Calculated properties

- Ba8 O7 [R-3m]: optB86b-vdW theoretical density 5.80 g/cm^3, formation energy ΔEcp relative to the most competing phases 19 meV/atom, electronic density of states at the Fermi level N(EF) 0.21 per eV per atom
- Cr1 Mn1 Nb1 O6 [P312]: DFT (r2SCAN) theoretical density 5.37 g/cm^3, cohesive energy per atom 5.74 eV atom⁻¹
- In1 Li1 Si1 [P63mc]: r2SCAN+rVV10 theoretical density 4.20 g/cm^3, formation energy ΔEcp relative to the most competing phases 85 meV/atom, cohesive energy per atom 3.18 eV atom⁻¹
- Hf1 N4 W2 [Pnnm]: DFT (r2SCAN) theoretical density 12.65 g/cm^3, formation energy ΔEcp relative to the most competing phases -112 meV/atom, cohesive energy per atom 7.02 eV atom⁻¹, electronic density of states at the Fermi level N(EF) 0.02 per eV per atom
- Al7O3(PO4)5 [C2]: DFT (r2SCAN) theoretical density 2.64 g/cm^3, formation energy ΔEcp relative to the most competing phases 29 meV/atom, cohesive energy per atom 5.96 eV atom⁻¹
- K3NaMg2Si2O8 [C2]: r2SCAN+rVV10 theoretical density 2.72 g/cm^3, formation energy ΔEcp relative to the most competing phases 23 meV/atom, cohesive energy per atom 5.18 eV atom⁻¹
- Hf3 Nd3 O14 Pb1 Sb1 [P3121]: DFT (r2SCAN) theoretical density 8.26 g/cm^3, formation energy ΔEcp relative to the most competing phases -6 meV/atom
- Bi1 K1 O6 Ti2 [Pma2]: MS2 theoretical density 5.87 g/cm^3; vs observed: K0.5Bi0.5TiO3 (alloy, tetragonal, P4mm): density = 5.77 g/cm³ (ceramic, 298 K, X-ray density, powder XRD Rietveld)
- Cd1 Ge1 S1 [Imm2]: r2SCAN+rVV10 theoretical density 4.96 g/cm^3, formation energy ΔEcp relative to the most competing phases 63 meV/atom, cohesive energy per atom 3.28 eV atom⁻¹
- Si10 Ta2 W3 [I4/mmm]: optB88-vdW theoretical density 9.29 g/cm^3, formation energy ΔEcp relative to the most competing phases 28 meV/atom, electronic density of states at the Fermi level N(EF) 0.20 per eV per atom
- Cl20 F1 Ge1 Nb9 O9 [P1]: r2SCAN+D4 theoretical density 3.50 g/cm^3, formation energy ΔEcp relative to the most competing phases 22 meV/atom
- Re2 Ta1 Ti1 [R-3m]: DFT (PBEsol) theoretical density 16.25 g/cm^3, formation energy ΔEcp relative to the most competing phases 11 meV/atom, electronic density of states at the Fermi level N(EF) 0.49 per eV per atom
- Ag2 Li3 Zn4 [P-3m1]: DFT (r2SCAN) theoretical density 6.24 g/cm^3, formation energy ΔEcp relative to the most competing phases 8 meV/atom, cohesive energy per atom 1.99 eV atom⁻¹, electronic density of states at the Fermi level N(EF) 0.26 per eV per atom
- Co4 Sc3 Ti1 [Im-3m]: DFT (r2SCAN) theoretical density 5.83 g/cm^3, formation energy ΔEcp relative to the most competing phases 19 meV/atom, cohesive energy per atom 4.78 eV atom⁻¹, electronic density of states at the Fermi level N(EF) 0.36 per eV per atom
- Pr23Os7Cd4 [P63mc]: DFT (r2SCAN) theoretical density 8.36 g/cm^3, formation energy ΔEcp relative to the most competing phases 9 meV/atom, electronic density of states at the Fermi level N(EF) 0.87 per eV per atom
- Ba2 O6 Sb1 Sn1 [P4/mmm], non-spin-polarized: DFT (r2SCAN) theoretical density 6.88 g/cm^3, cohesive energy per atom 5.00 eV atom⁻¹, electronic density of states at the Fermi level N(EF) 0.052 per eV per atom
- Au1 Cl1 [I41/amd]: DFT (r2SCAN) theoretical density 7.46 g/cm^3, cohesive energy per atom 2.68 eV atom⁻¹; vs observed: density = 7.57 g/cm³, cohesive energy = 526 kJ/mol (heats of formation)
- LiAgAl2Te4 [I-4]: DFT (r2SCAN) theoretical density 4.64 g/cm^3, formation energy ΔEcp relative to the most competing phases -1 meV/atom, cohesive energy per atom 3.24 eV atom⁻¹
- 2H-WSeS [P63mc]: r2SCAN+rVV10 theoretical density 8.45 g/cm^3, formation energy ΔEcp relative to the most competing phases 7 meV/atom, cohesive energy per atom 5.48 eV atom⁻¹
- AlNbO3 [P-1]: DFT (r2SCAN) theoretical density 5.16 g/cm^3, formation energy ΔEcp relative to the most competing phases 148 meV/atom, cohesive energy per atom 6.51 eV atom⁻¹
- Ti4NbCN4 [R3m]: DFT (PBEsol) theoretical density 6.06 g/cm^3, formation energy ΔEcp relative to the most competing phases 43 meV/atom, electronic density of states at the Fermi level N(EF) 0.40 per eV per atom
- Al11 Cu4 Mn13 Te32 [P3m1]: r2SCAN+rVV10 theoretical density 5.04 g/cm^3, formation energy ΔEcp relative to the most competing phases 59 meV/atom, cohesive energy per atom 3.50 eV atom⁻¹, electronic density of states at the Fermi level N(EF) 0.11 per eV per atom
- fluorite-type MnF2: DFT (r2SCAN) theoretical density 4.50 g/cm^3, formation energy ΔEcp relative to the most competing phases 34 meV/atom, cohesive energy per atom 4.52 eV atom⁻¹; vs observed: MnF2 (P42/mnm): density = 3.98 g/cm³ (single crystal), cohesive energy = 294.8 kcal/mol, or 4.261 eV per atom
- B2 RuSi: DFT (r2SCAN) theoretical density 8.67 g/cm^3, formation energy ΔEcp relative to the most competing phases 10 meV/atom, cohesive energy per atom 6.13 eV atom⁻¹, electronic density of states at the Fermi level N(EF) 0.12 per eV per atom; vs observed: density = 8.5 g/cm³ (β, B2)